Within r²SCAN+rVV10, MoCl5 adsorbed on a full inhibitor layer of trimethoxy(phenyl)silane (bound by SiPh(OMe)3 → SiC9H13O3* + ½ H2; 1.3 per nm²), less one molecule per cell, on clean W(110) surface (slab cell with a surface area of 1.48 nm²) is found to have a d_min(Cl_molecule–W_surface) of 2.43 angstrom, a d_min(Mo_molecule–W_surface) of 2.61 angstrom, a Δz of the precursor's Mo from the undisturbed layer's top heavy atom, positive above it of -3.1 angstrom and a total Bader charge of the adsorbed molecule of -1.82 e.